First-principles data

rev-vdW-DF2 predicts that InPt₂U [I4/mmm] (biaxially strained by +3% in the (001) plane, cell otherwise fixed) has a density of states N(E) averaged over approximately E_F ± 0.4 eV of 1.654 states/eV per atom and a highest spin moment of any atom of 1.705 μ_B.
SCAN+rVV10 gives Ti3Ni4Ge4 [Immm] (remark: doubtful: the average over energy may be far from the value at the Fermi level itself, and can even change the other way) a density of states N(E) averaged over approximately E_F ± 0.4 eV of 0.549 states/eV per atom.
PBEsol gives Ga₃Co₄V [Cmcm] (under 2.5 GPa) a density of states N(E) averaged over approximately E_F ± 0.4 eV of 0.745 states/eV per atom, a spin polarization around the Fermi energy of 28.94 % and a highest spin moment of any atom of 0.540 μ_B.
r²SCAN+rVV10 gives Al₈Y₃Ca [R3m] (-3% biaxial strain parallel to (0001)) a density of states N(E) averaged over approximately E_F ± 0.4 eV of 0.492 states/eV per atom.
HSE06+D3(BJ) predicts that C₈H₆N₂O₂Te₄ [P1̄] (-3% biaxial strain parallel to (010)) has a density of states N(E) averaged over approximately E_F ± 0.4 eV of 0.066 states/eV per atom.
r2SCAN predicts that AlCo₈ [I4/mmm] (ferromagnetic order) has a density of states N(E) averaged over approximately E_F ± 0.4 eV of 0.662 states/eV per atom, a spin polarization around the Fermi energy of -57.11 % and a highest spin moment of any atom of 1.846 μ_B.
PBEsol predicts that Mg₆SiGe₃ [Amm2] has a density of states N(E) averaged over approximately E_F ± 0.4 eV of 0.308 states/eV per atom.
TM gives Au₂Ni [Cmcm] (remark: doubtful) a density of states N(E) averaged over approximately E_F ± 0.4 eV of 1.094 states/eV per atom.
LDA predicts that Ta2WFe [P4/mmm] (spins alternating (001) planes) has a density of states N(E) averaged over approximately E_F ± 0.4 eV of 0.779 states/eV per atom, a highest spin moment of any atom of 0.531 μ_B and an energy difference E − E(FM start) of 1.15 meV per Fe atom.
PBEsol gives TlInZn2Bi2 [Cm] a density of states N(E) averaged over approximately E_F ± 0.4 eV of 0.417 states/eV per atom.
SOGGA predicts that In₂Sr₄C [I4₁/amd] has a density of states N(E) averaged over approximately E_F ± 0.4 eV of 0.936 states/eV per atom.
LDA predicts that Sc₅SiSe₄S [C2/m] (-3% biaxial strain parallel to (001)) has a density of states N(E) averaged over approximately E_F ± 0.4 eV of 0.240 states/eV per atom.
r2SCAN predicts that Fe11Si [Cmmm] (at 3 GPa) has a density of states N(E) averaged over approximately E_F ± 0.4 eV of 0.585 states/eV per atom, a spin polarization around the Fermi energy of -39.24 % and a highest spin moment of any atom of 2.695 μ_B.
vdW-DF-C09 predicts that triclinic copper tungstate [P1̄] ([001] axis strained uniaxially by +2%) has a density of states N(E) averaged over approximately E_F ± 0.4 eV of 0.381 states/eV per atom.
HSE06 predicts that La5Si2O12 [C2/m] has a density of states N(E) averaged over approximately E_F ± 0.4 eV of 0.331 states/eV per atom.
vdW-DF-cx gives Zr₄S₆SeTe [P3m1] a density of states N(E) averaged over approximately E_F ± 0.4 eV of 0.243 states/eV per atom.
r²SCAN+rVV10 gives NbMo₂VSe₈ [P2/m] a density of states N(E) averaged over approximately E_F ± 0.4 eV of 0.711 states/eV per atom.
r2SCAN predicts that Mn4Fe5Si3 [Imm2] has a density of states N(E) averaged over approximately E_F ± 0.4 eV of 0.600 states/eV per atom, a spin polarization around the Fermi energy of -28.28 % and a highest spin moment of any atom of 3.216 μ_B.
r²SCAN+D3(BJ) gives PdPt₃Se₈ [R3̄m] ([112̄0], [0001] shear strain component = +1.8%) a density of states N(E) averaged over approximately E_F ± 0.4 eV of 0.132 states/eV per atom, a strain energy per atom of 0.178 meV atom⁻¹ and a shear stress of 0.135 GPa.
r2SCAN predicts that NiGe₄ [P3₁21] (-1% biaxial strain parallel to (0001)) has a density of states N(E) averaged over approximately E_F ± 0.4 eV of 0.368 states/eV per atom, a strain energy per atom of 2.177 meV atom⁻¹ and an avg. in-plane stress (+ = tension) of -1.847 GPa.
PBEsol predicts that BaCoO2 [Cmme] (+1.5% biaxial strain in the (010) plane) has a density of states N(E) averaged over approximately E_F ± 0.4 eV of 0.821 states/eV per atom, a highest spin moment of any atom of 2.027 μ_B and an avg. in-plane stress (+ = tension) of 2.888 GPa.
r²SCAN+D3(BJ) gives TiWSSe₃ [C2/m] a density of states N(E) averaged over approximately E_F ± 0.4 eV of 0.498 states/eV per atom.
HSEsol gives Sn2Cu5S7 [C2] a density of states N(E) averaged over approximately E_F ± 0.4 eV of 0.290 states/eV per atom.
LAK gives TiHf₅C₂N₄ [C2/m] a density of states N(E) averaged over approximately E_F ± 0.4 eV of 0.268 states/eV per atom.
PBEsol gives ZnPt₅Fe₂ [I4/mmm] (opposite spins on successive (001) layers) a density of states N(E) averaged over approximately E_F ± 0.4 eV of 0.762 states/eV per atom, a highest spin moment of any atom of 2.896 μ_B and an energy difference E − E(FM start) of -8.16 meV per Fe atom.
PBEsol gives Cu3Pb3Se5Te [P3m1] a density of states N(E) averaged over approximately E_F ± 0.4 eV of 0.548 states/eV per atom.
r2SCAN predicts that Fe2AgGa3 [P4/mmm] (no spin) has a density of states N(E) averaged over approximately E_F ± 0.4 eV of 0.857 states/eV per atom.
PBEsol gives Al₁₀Pt₂WMoNb₂ [Fmm2] a density of states N(E) averaged over approximately E_F ± 0.4 eV of 0.448 states/eV per atom.
TPSS predicts that GaCu₂AgS₄ [Pmn2₁] ([001] axis strained uniaxially by -2%) has a density of states N(E) averaged over approximately E_F ± 0.4 eV of 0.682 states/eV per atom.
r2SCAN gives Bi₂FeCoO₈ [Cmmm] (remark: doubtful) a density of states N(E) averaged over approximately E_F ± 0.4 eV of 0.210 states/eV per atom, a spin polarization around the Fermi energy of -12.66 % and a highest spin moment of any atom of 2.211 μ_B.
HSE06 gives NiPdIn2 [Pmm2] (+0.5% biaxial strain in the (001) plane) a density of states N(E) averaged over approximately E_F ± 0.4 eV of 0.290 states/eV per atom, a strain energy per atom of 0.415 meV atom⁻¹ and an avg. in-plane stress (+ = tension) of 0.841 GPa.
r2SCAN gives TiOF [P41212] a density of states N(E) averaged over approximately E_F ± 0.4 eV of 0.510 states/eV per atom, a spin polarization around the Fermi energy of 98.52 % and a highest spin moment of any atom of 0.739 μ_B.